Formula  System  Functional  Remark  Result
the reaction CH3CH2OH* → CH2CH2OH* + H* on Mo(110) precovered with 10.7 F per nm²  1.12 nm² cell  harmonic transition-state theory on rev-vdW-DF2  this method missed its lab check on clean surfaces' barriers; the layer has a lower arrangement that the search missed; the layer rearranges into a higher form than its reference, and a lower one may exist; any barrier to entering the layer is left out  log10 of the reactive sticking coefficient at 300 °C, neglecting site blocking by the layer -1.8
complexation of aqueous [Sb(OH)3] by C6H6O2 to form [Sb(C6H4O2)(OH)(H2O)] with loss of H2O  ligand, in any protonation state: catecholate  PBE0-D3(BJ)/SMD//B3LYP-D4 with 12 explicit outer waters  not checked against measurements, and ωB97M-V/SMD's mean absolute error on binding constants is 1.8 log units  log K_eq at 25 °C 2.4
SiH3SiHSiH3(a) → SiH3SiH(a) + SiH3(a) at the Si-terminated WSi2(112) surface, tetragonal polymorph  -  rev-vdW-DF2  not checked against measurements  ΔE_r (each adsorbed species calculated separately) -0.53 eV
4H-silicon carbide  zinc on the silicon site (ZnSi), 4H polytype, charge +1, spin 3/2, on the hexagonal site of Si, about C3v symmetry, nucleus: C with 4 Si at 1.88 to 1.90 Å, 2.95 Å from the atom with the most spin, mean of 3 alike  DD-PBE0 on HSE06 geometries  -  ¹³C isotropic hyperfine parameter a_iso 2.41 MHz; b(¹³C) (where A∥ = a + 2b) 1.65 MHz; spin density integrated over the atom's Voronoi cell 0.047 electrons
gas-phase dissociation Ir(C5Me5) → Ir + C5Me5  -  ωB97M-V//ωB97X-D3(BJ)  not checked against measurements; includes a large, rough spin-orbit shift; a ground state's spin is unsure  BDE at 0 K 2.97 eV
pair of neutral Tc and Os atoms in vacuum  different orbitals for different spins, lowest state found  scalar-relativistic Hartree-Fock  unlike r2SCAN's  difference between the numbers of majority- and minority-spin electrons at 0.35 Å 3; difference between the numbers of majority- and minority-spin electrons at 0.8 Å 5; difference between the numbers of majority- and minority-spin electrons at 0.9 Å 5; difference between the numbers of majority- and minority-spin electrons at 1 Å 5; difference between the numbers of majority- and minority-spin electrons at 1.8 Å 1
the reaction cyclo[CCHCHCHCH]* → cyclo[CCCHCHCH]* + H* on Ni/Si-terminated NiSi(111)  -  rev-vdW-DF2  -  breaking C-H bond distance at the TS 1.49 Å; magnitude of the imaginary frequency at the transition state in the rigid-slab approximation 749 1/cm; net Bader charge on the adsorbate in the activated complex -1.70 e; ΔE_ZPE‡ for the forward reaction -0.19 eV
gaseous SeH(OEt)  name: ethoxohydridoselenium  ωB97M-V//ωB97X-D3(BJ)  the ion is at best metastable  positive-ion energy change on relaxing from the neutral's geometry -0.58 eV